First-principles data

Task: estimate the r²SCAN+rVV10 result for orthorhombic antipolar ZrO2 (space group No. 61, Pbca) containing tin on 6.25% of its cation sites (clamped to the polar phase's (001) plane at 0% biaxial strain, in its own lowest orientation, one quasi-random Zr30Sn2O64 cell).
Answer: effective CN of Sn 6.9, mean bond length of tin atoms 2.131 Å, effective CN of Zr 6.8, mean bond length of zirconium atoms 2.150 Å, effective CN of O 3.5 and mean bond length of oxygen atoms 2.146 Å

Task: estimate the r²SCAN+rVV10 result for Sn-doped orthorhombic Pbcn HfO2 with 6.25% of cation sites doped (clamped to the polar phase's (001) plane at +2% biaxial strain, in its own lowest orientation, one quasi-random Hf30Sn2O64 cell).
Answer: effective CN of Sn 6.0, mean bond length of tin atoms 2.094 Å, effective CN of Hf 5.9, mean bond length of hafnium atoms 2.109 Å, effective CN of O 3.0 and mean bond length of oxygen atoms 2.108 Å